r2SCAN + Landauer transport run on fcc Al Σ5 (210)[001] symmetric tilt grain boundary with O segregant, interstitial, 5.61 solute atoms per nm² (remark: this method missed its lab check on pure metals' clean boundaries; the solute changed the boundary's structure; may not be converged) finished: specific resistance added to the clean boundary's = 0.306 fΩ m², specific resistance = 0.743 fΩ m², mean electron reflection probability = 51.2 %, Landauer conductance per area = 0.6891 ×10¹⁵ S/m²
r²SCAN run on Mg-substituted polar orthorhombic ZrO2 with Mg on 6.25% of cation sites and 3.12% of the O sites vacant to compensate it, clamped to the polar phase's (001) plane at -2% biaxial strain, in its own lowest orientation, one quasi-random Zr30Mg2O62 cell (remark: not checked against measurements) finished: theoretical band gap (counting any defect levels) = 4.2 eV
r2SCAN+rVV10 run on H-terminated Ge(110) (apart from the reaction site), band of the wag of BH2 bonded to two Ge (one mode per cell) at the reacting site after the step B2H6(g) → BH3* + BH3(g) (at two bonded surface atoms (bare Ge and bare Ge)), 1.4 nm² cell (remark: not checked against measurements; the product may have lower forms) finished: infrared intensity (per cell, field normal to the surface) = 1.2 km/mol
r2SCAN on HSE06 geometries run on zinc blende GaAs, B_{Ga}–Vac_{Ga}, charge -1, spin 1, about Cs symmetry, nucleus: As with 1 B at 2.16 Å and 3 Ga at 2.49 Å, 3.56 Å from the atom with the most spin finished: quadrupole coupling eQVzz/h of ⁷⁵As = 28.9 MHz, net spin on the atom (in its Voronoi cell) = 0.028 electrons
r2SCAN+rVV10 run on Q³ α-cristobalite SiO2(101) surface (4.9 SiOH nm⁻²), band of the bend of OH bonded to Si (mixed with the Si-O stretch of OH bonded to Si; 2 modes per cell) at the reacting site before the step O-SiMe3* + ZnEt2 → O-ZnEt* + SiMe3Et (earlier: SiMe3(NMe2) binds at O-H and loses NMe2 as HNMe2), 1.6 nm² cell (remark: not checked against measurements) finished: infrared intensity (per cell, field normal to the surface) = 240 km/mol
HSE06 on r2SCAN geometries run on amorphous phase of In-Ga-Zn-O with 1:2:1 cation stoichiometry, O atom (bonded to 1 In and 2 Ga; 3.65 Å from the defect) at an O vacancy (charge 0; the missing O was bonded to 1 In and 2 Ga; nearest metals Ga at 1.4 Å, Ga at 1.5 Å, In at 3.3 Å, In at 3.4 Å and Ga at 3.5 Å) (remark: such values missed their lab check; a learned potential made the glass; includes a lasting rearrangement of the glass; the sign means little, as η is near 1) finished: quadrupole coupling C_Q of ¹⁷O = 5.52 MHz
r²SCAN run on layered hexagonal (held flat) ZnO with S on 8.33% of the anion sites, stress-free, Zn48O44S4 cell (remark: not checked against measurements) finished: lattice constant a = 3.450 Å, lattice constant c = 4.632 Å
LAK on r2SCAN geometries run on a-In-Zn-O (cation ratio In:Zn = 1:3), O atom (bonded to 2 In and 1 Zn; to 2 In and 2 Zn without the defect; 2.89 Å from the defect) at an O vacancy holding one H (charge -1; as H on metal; the missing O was bonded to 3 In and 1 Zn; nearest metals Zn at 1.8 Å, In at 1.9 Å, Zn at 2.0 Å, In at 2.8 Å and In at 3.7 Å) (remark: such values missed their lab check; a learned potential made the glass; it may ionize in a larger cell; metals trap two of the electrons, and in HSE06 such forms are almost never as stable as charge +1; includes a lasting rearrangement of the glass) finished: quadrupole coupling C_Q of ¹⁷O = 4.01 MHz
LDA run on Be-substituted polar orthorhombic Hf0.5Zr0.5O2 with Be on 3.12% of cation sites and 1.56% of the O sites vacant to compensate it, clamped to the polar phase's (001) plane at 0% biaxial strain, in its own lowest orientation, one quasi-random Zr16Hf15BeO63 cell (remark: not checked against measurements) finished: shortest edge of the pseudocubic cell = 4.995 Å, middle edge of the pseudocubic cell = 5.031 Å, longest edge of the pseudocubic cell = 5.191 Å
rev-vdW-DF2 run on HCOOH on Ru(0001) precovered with C10H14 (p-cymene) at 0.6 per nm², 1.59 nm² cell, cymene: p-cymene (remark: this method missed its lab check on clean surfaces) finished: adsorption energy (negative if bound) = -0.79 eV
r2SCAN+rVV10 run on RP-type layered perovskite Ba3Hf2O7, stress-free, space group I4/mmm, the ideal Ruddlesden-Popper cell's axes a ≤ b (remark: this method missed its lab check) finished: soft-mode share of the ionic permittivity along a = 0.36, soft-mode share of the ionic permittivity along b = 0.36
r2SCAN+rVV10 run on (001)-oriented polar orthorhombic HfO2 (space group Pca2_1) between short-circuited carbon-terminated TiC(111) electrodes, 8 cation planes thick, rock-salt TiC strained to fit the film, single domain, polarization counted from cubic fluorite (remark: not checked against measurements; an electrode reconstructed; an interface reacted) finished: out-of-plane zero-field polarization of the structure in the film's middle (counted from cubic fluorite) = 66.1 μC/cm², electric displacement field in the film's middle = 69.1 μC/cm², out-of-plane strain in the film's middle (relative to the bulk at the same in-plane lattice) = -0.7 %
optB86b-vdW on r2SCAN geometries run on MoP (space group P-6m2), vacancy-assisted silver migration, on P's site, paired with a vacancy of P (remark: not checked against measurements; activation energies built on it missed their lab check) finished: migration barrier (within the (001) plane) = 1.78 eV, upper bound on the migration barrier (in all three dimensions) = 4.28 eV, top of the highest hop in which the guest moves (above the lowest guest-vacancy pair) = 1.53 eV
HSE06 run on O interstitial near the amorphous HfO2/amorphous InGaZnO4 interface, 0.7 Å into the amorphous InGaZnO4 from interface 2, bonded to 1 Hf + 1 In + 1 O at charge +1, bonded to 2 Hf + 1 In at charge -2 (remark: one site in one model; the defect moves or rebonds away from this site) finished: net spin moment (charge state -2) = 0.00 μB, length of the O atom's shortest bond, to In (charge state -2) = 2.057 Å, intrinsic atomic orbital (IAO) charge of the O atom (charge state -2) = -0.80 e
G0W0@ωB97X-D3(BJ)//ωB97X-D3(BJ) run on gaseous AlMe2(dmp), name: (3-dimethylaminopropyl)dimethylaluminium (remark: not checked against measurements) finished: binding energy of occupied level 14 (counted from the highest, with levels of like energy grouped) = 17.2 eV, binding energy of occupied level 15 (counted from the highest, with levels of like energy grouped) = 18.9 eV, binding energy of occupied level 16 (counted from the highest, with levels of like energy grouped) = 20.7 eV, binding energy of occupied level 17 (counted from the highest, with levels of like energy grouped) = 21.0 eV, binding energy of occupied level 18 (counted from the highest, with levels of like energy grouped) = 22.3 eV, binding energy of occupied level 19 (counted from the highest, with levels of like energy grouped) = 23.8 eV
transition-state theory on r2SCAN+rVV10 run on Ta2O5 (amorphous), reaction Ta-O + H2S → Ta-SH + H-O of one molecule with one Ta-O bond, at one 1.94 Å bond picked for a low product, with the attacked Ta bonded to 6 O, and the leaving O to 2 Ta at an angle of 133° to the bond (remark: not checked against measurements; a learned potential made the glass; other bonds change too; the search is unsure in glasses with a metal; includes the molecule's move from another atom, where it may react more easily; the attacked bond doesn't fully break; a higher saddle may lie on the way; no tunnelling or back reaction) finished: log10 of the rate constant in s⁻¹ (once the molecule is beside the bond, 400 °C) = -13.5, log10 of the rate constant in s⁻¹ (once the molecule is beside the bond, 900 °C) = -2.2
PBEsol ΔSCF on r2SCAN geometries run on TiN(001)–amorphous Al2O3–TiN(001) junction, O atom (bonded to 3 Al at 1.73 to 1.82 Å; 2.7 Å from the defect's centre; 3.8 Å into the amorphous Al2O3 from the electrode's outer plane) at interstitial O (1.9 Å into the amorphous Al2O3 from the electrode's outer plane) in a stack (remark: atoms' shifts narrowly missed their lab check; one small model of the interface; the stack has a lower, rebuilt form; includes a wider rearrangement of the stack; the shift's zero is unsure by a few tenths of an eV) finished: core-level O 1s binding-energy shift (relative to the mean line 3 to 5.5 Å from the metal in the amorphous Al2O3 without the defect) = -0.14 eV, initial-state part of the O 1s shift (relative to the mean line 3 to 5.5 Å from the metal in the amorphous Al2O3 without the defect) = -0.23 eV, final-state (screening) part of the O 1s shift (relative to the mean line 3 to 5.5 Å from the metal in the amorphous Al2O3 without the defect) = 0.09 eV
optB88-vdW//rev-vdW-DF2 run on reaction CoCp(CO)2* + O* → Co(CO)2* + cyclo[CH(O)CHCHCHCH]* on Co(0001) (remark: the same calculation in rev-vdW-DF2 missed its lab check; the path may rise further; a lower path, on which other bonds change too, may exist; only an estimate, as no saddle converged) finished: activation barrier from the separately adsorbed reactants = 2.90 eV
optB88-vdW//rev-vdW-DF2 run on H elimination from adsorbed SiH3CH3 to adsorbed SiH2CH3 on Si-terminated PtSi(011) (lattice axes b < a < c) carrying 15.8 preadsorbed Si/nm², 1.58 nm² cell (remark: the same calculation in rev-vdW-DF2 missed its lab check on clean surfaces' barriers; the surface itself rearranges; the layer rearranges into a lower form than its reference; an adsorbed state may be short-lived; the search may have missed a lower arrangement of the layer) finished: reverse activation barrier from the separately adsorbed products = 2.29 eV
HSE06 on r2SCAN geometries run on amorphous Ga2O3, Ga atom (bonded to 5 O; to 4 O without the defect; 3.93 Å from the defect) at an O vacancy (charge +2; the missing O was bonded to 3 Ga; nearest metals Ga at 1.9 Å, Ga at 2.1 Å, Ga at 2.4 Å, Ga at 3.5 Å and Ga at 3.5 Å) (remark: such values missed their lab check; a learned potential made the glass) finished: quadrupole coupling C_Q of ⁷¹Ga = 8.4 MHz
RPBE + transition-state theory with a kT/h prefactor run on an O vacancy near the interface of GeO2 on Ge(001), 2.1 Å into the amorphous GeO2 from interface 1, total charge 0, reaction: Ge-Ge + HF → Ge-F + H-Ge (remark: one path at one site in one model; the reactants have a lower arrangement; not checked against measurements) finished: log10 of the zero-point-corrected forward rate per second (at 125 °C) = -9.2, log10 of the zero-point-corrected forward rate per second (at 400 °C) = 0.1
ωB97M-V/SMD//B3LYP-D4 with 12 explicit outer waters and a learned potential's vibrations run on aqueous conversion of [Pb(HSO4)(H2O)6]⁺ (pentagonal bipyramidal, singlet, ligand bound by 1 sulfuryl O, protonated at sulfuryl O) to [Pb(HSO4)(H2O)4]⁺ (square pyramidal, singlet, ligand bound by 1 sulfuryl O, protonated at sulfuryl O), balanced by liquid water; ligand, in any protonation state: sulfate (remark: not checked against measurements; unsure by about 10 kJ/mol) finished: standard Gibbs energy change at 25 °C = 5.0 kJ/mol
PBE0-D3(BJ)/SMD//B3LYP-D4 run on Si(OH)3-Si(GeH3)3/H2O etch reaction (SiGe cluster model, Si-Si bond breaking, aqueous), 3 further explicit waters, in pure water, direct path with no adduct (remark: this method missed its lab check; the change with temperature is unreliable) finished: log10 of the Eyring rate per bond in s⁻¹ (80 °C, in pure water) = -0.4, log10 of the Eyring rate per bond in s⁻¹ (160 °C, in pure water) = 0.4
ωB97X-D3(BJ) run on entrance-channel complex of the gas-phase SiH(OCH3)3 + AlH3 → SiH2(OCH3)2 + AlH2(CH3O) exchange reaction, singlet finished: entropy at 298 K and 1 bar relative to the separated reactants = -157.0 J/(mol K), total Hirshfeld charge on the first reactant's atoms = 0.29 e
r²SCAN run on amorphous Ga-Zn oxide (Ga:Zn = 1:1), Zn atom (bonded to 5 O; 3.83 Å from the defect) at an O vacancy holding one H (charge +1; as H on metal; the missing O was bonded to 2 Ga and 1 Zn; nearest metals Ga at 1.8 Å, Zn at 2.1 Å, Ga at 2.8 Å, Zn at 2.9 Å and Ga at 3.2 Å) (remark: such values missed their lab check; a learned potential made the glass; the sign means little, as η is near 1) finished: quadrupole coupling C_Q of ⁶⁷Zn = -19.4 MHz, field-gradient asymmetry η = 0.91
PBEsol on HSE06 geometries run on wurtzite GaN (space group P6_3mc), As_{N}–As_{N}, charge +1, spin 1/2, about Cs symmetry, nucleus: Ga with 3 N at 1.92 to 1.93 Å and 1 As at 2.28 Å, 2.28 Å from the atom with the most spin, mean of 2 alike (remark: the isotropic part lacks core polarization) finished: isotropic ⁶⁹Ga hyperfine coupling a = -18.9 MHz, axial ⁶⁹Ga hyperfine coupling b (A∥ = a + 2b) = -1.01 MHz
rev-vdW-DF2 run on monolayer MgBr2 on monolayer HfSe2 (parallel, AbC BcA stacking), sites lettered from the bottom, anions in capitals, strained to a common lattice (remark: not checked against measurements; sensitive to the choice of valence shells) finished: energy relative to AbC AbC stacking = 10.97 meV per unit cell, interlayer spacing between the facing atomic planes = 3.259 Å
HSE06 on r2SCAN+rVV10 geometries run on bilayer of BiTeBr (Te-Bi-Br from the bottom) in AbC BaC stacking, sites lettered from the bottom, anions in capitals (remark: not checked against measurements) finished: theoretical band gap = 1.5 eV
HSE06 run on 4H-SiC, Se_{C}, 4H polytype, charge +1, spin 1/2, on the hexagonal site of C, about Cs symmetry, nucleus: Si with 4 C at 1.88 to 1.90 Å, 2.68 Å from the atom with the most spin finished: net spin on the atom (in its Voronoi cell) = 0.057 electrons, net p spin on the atom (in its PAW sphere) = 0.003 electrons, net d spin on the atom (in its PAW sphere) = 0.013 electrons
r2SCAN+rVV10 on rescaled r2SCAN geometries run on Ti5Si3 (space group P6_3/mcm), carbon diffusing interstitially (remark: not checked against measurements; a lower path may have been missed) finished: migration barrier for diffusion in three dimensions (without zero-point energy) = 3.92 eV, migration barrier for diffusion in three dimensions (with zero-point energy from r2SCAN) = 3.90 eV
r2SCAN+rVV10//rev-vdW-DF2 run on reaction CH2CHCH2* → CH2CHCH* + H* on Si-terminated MnP-type RhSi(011) (axes b < a < c) precovered with 10.1 Si per nm², 1.58 nm² cell (remark: not checked against measurements; the surface itself rearranges; an adsorbed state may be short-lived; the search may have missed a lower arrangement of the layer) finished: reaction energy (each species adsorbed separately) = -0.31 eV
r2SCAN+rVV10 run on RuAl(110) with a terrace Cl coverage of 6.0 nm⁻², etch step *RuCl3 + *Cl → RuCl4(g) (the Ru is an adatom, and takes Cl from the terrace), 1.00 nm² cell (remark: r2SCAN+rVV10's magnetism here may be an artefact; the saddle may be that of another motion) finished: zero-point correction to the activation barrier = -0.01 eV